DFT results

According to PBEsol + Boltzmann transport, thin Ta layer, melted and quenched, on top of an fcc-Al(111) surface (layer of 29 atoms per nm², mean of 2 samples, 111 Å² surface cell) (remark: the same calculation in r2SCAN missed its lab check; a learned potential made the layer; so thin a layer can crystallize, which makes the result depend on the cell) has a diffuseness 1 - p of electron scattering (share of drift momentum lost, 0 if specular) of 0.963 and an added resistivity times thickness per surface of a thick film of 8.60 μΩ cm nm.
According to r2SCAN + Boltzmann transport, hcp Ru(11-20) with one adsorbed H atom per cell (80 Å² surface cell) (remark: this method missed its lab check) has a diffuseness 1 - p of electron scattering (share of drift momentum lost, 0 if specular) of 0.683, an added resistivity times thickness per surface of a thick film (averaged over current directions) of 5.26 μΩ cm nm, an added resistivity times thickness per surface of a thick film (current along [0001]) of 2.77 μΩ cm nm, an added resistivity times thickness per surface of a thick film (current along [1-100]) of 7.75 μΩ cm nm, a diffuse-scattering cross-section per defect of 4.4 Å² and a rise in resistivity times thickness over the clean surface's, scaled to one defect per nm² of 0.34 μΩ cm nm.